DFT results

Calculations on ScY$_{3}$O$_{6}$ (Cmc2$_{1}$) with r2SCAN yield a first-neighbor distance r(Sc–O) of 1.98 Å and a first-neighbor distance r(Y–O) of 2.23 Å. Calculations on Cu2FeSn3S8 (R-3m) with r2SCAN+U and PBEsol+U yield a frequency of the highest polar LO mode of 358 cm⁻¹. Calculations on arsenopyrite-type RhP2 (P21/c) (at 600 K) with r2SCAN yield a κ$_{lat}$ of 20 W/m·K, a lattice thermal conductivity without isotope scattering of 20 W/m·K, a κ$_{L}$ at 100 nm grain size of 11 W/m·K, a lattice thermal diffusivity (D$_{lat}$) of 7.5 mm²/s, a volumetric heat capacity at constant volume of 2.61 MJ/(m³ K) and an anharmonic linewidth/frequency (heat-capacity-weighted, %) of 0.61. Calculations on LaCrP$_{2}$O$_{8}$ (P$\bar{3}$) with r2SCAN+U yield an average self-force constant of La of 126 N/m, an average self-force constant of Cr of 409 N/m, an average self-force constant of P of 1021 N/m and an average self-force constant of O of 353 N/m.